First-principles data

Within DFT (PBEsol), the cadmium zinc oxide CdZnO2 in No. 156 ([1-100] axis strained uniaxially by -0.5%) is found to have a theoretical E_gap of 0.00 eV.
Within mBEEF, SnMnS3 in P21/m is found to have a net magnetic moment μ of 0.61 μ_B/atom.
Within PET-OMat-S+D3(BJ) (machine-learned potential), C12H10CuN12 in No. 2 ((001)-plane biaxial strain: -1.5%) is found to have an energy relative to the unstrained structure of 0.313 meV/atom and a ⟨σ∥⟩ (tension positive) of -0.353 GPa.
the Hf-Fe-Pd compound HfFePd6 in No. 123 ((001)-plane biaxial strain: -0.8%) was studied in r2SCAN+rVV10, where its mean atomic volume equals 14.8 Å3/atom.